Crystal & Space group & Method & Result \\
\hline
Sb3O7F & Cmmm & r²SCAN & r2SCAN gap without the coupling 0.08 eV \\
GaBiTe & Cm & r2SCAN with spin–orbit coupling & valence spin splitting 97 meV; valence spin splitting coefficient α 1.3 eV Å; conduction spin splitting 300 meV \\